ordered Si0.5Sn0.5 [Pnnm]
functional: hybrid DFT (HSE06)
calculated band gap: 0.7 eV

YInS2 [R-3m]
functional: DFT-PBEsol
volume: 24 Å³/atom

BaSrCdAs2 [Cmc21]
functional: PET-OMat-S (machine-learned potential)
lowest optical phonon at the zone centre (negative if imaginary): 58.58 cm⁻¹

ordered AlTlS0.5Se1.5 [P3m1]
functional: DFT (r2SCAN)
energy of formation: -0.8 eV/atom

RbLiSO4 [F-43m]
functional: hybrid DFT (HSE06)
calculated band gap: 6.8 eV

ordered Ta0.5Nb1.5Se [P4mm], biaxially strained by +3% in the (001) plane
functional: vdW-DF3-opt2
density of states within about 0.2 eV of the Fermi level: 0.552 states/eV per atom
energy relative to the unstrained cell: 33.02 meV/atom
mean in-plane stress, positive in tension: 9.199 GPa

L10 MnAl
functional: DFT (r2SCAN)
density of states within about 0.4 eV of the Fermi level: 0.520 states/eV per atom
spin polarisation near the Fermi level: -41.70 %
largest spin moment on one atom: 2.885 μB
observed: MnAl (τ, P4/mmm): ordered moment 1.94 μB (for Mn)

NaAg3TiS4 [P-43m]
functional: hybrid DFT (HSE06)
calculated smallest direct gap: 2.898 eV

CoZn5 [R32]
functional: optB88-vdW
volume: 13 Å³/atom

Al3N2P [P3m1]
functional: DFT (r2SCAN)
energy of formation: -1.0 eV/atom

Cs2BiOF5 [I4mm]
functional: SevenNet-l3i5 (machine-learned potential)
volume: 24 Å³/atom

Al3SbS4Se2 [Cm]
functional: DFT-PBEsol
static permittivity: 13

Cd3Zn2Te5 [R3m]
functional: DFT-PBEsol
energy of formation: -0.4 eV/atom

K2H2S [I4/mmm]
functional: PET-OMAD-S (machine-learned potential)
shear modulus (Hill average): 12.22 GPa
Young's modulus (Hill average): 31.10 GPa
elastic constant C11: 46.00 GPa
elastic constant C12: 18.05 GPa
elastic constant C13: 9.93 GPa
elastic constant C33: 38.96 GPa

ordered Ga0.5Al0.5BN2 [R3m], under 10 GPa
functional: MACE-MPA-0 (machine-learned potential)
volume: 8 Å³/atom

SnBi4O7 [P-3m1]
functional: r2SCAN+rVV10
energy of formation: -1.0 eV/atom

SnSi3CGe3 [Pmm2]
functional: DFT (r2SCAN)
remark: without LO-TO splitting
top optical phonon: 715 cm-1

ZrTiSi [P-62m]
functional: DFT (r2SCAN)
density of states within about 0.2 eV of the Fermi level: 0.573 states/eV per atom

LaPdMnGe2 [I-4m2], under 10 GPa
functional: DFT-PBEsol
remark: without LO-TO splitting
top optical phonon: 263 cm-1

YC [R-3m], fixed YB cell
functional: DFT (r2SCAN)
lowest optical phonon at the zone centre (negative if imaginary): -478.3 cm⁻¹

TiNb2Ru3 [P4/mmm]
functional: DFT (r2SCAN)
density of states within about 0.2 eV of the Fermi level: 0.929 states/eV per atom

Rb2ZnGeSe4 [I-42m], -3% biaxial strain in the (100) plane
functional: LDA (VWN)
calculated smallest direct gap: 1.913 eV

VRuCoSi3 [R3m]
functional: rev-vdW-DF2
volume: 14 Å³/atom

SrBr3 [P-1]
functional: SOGGA11-X
calculated band gap: 4.2 eV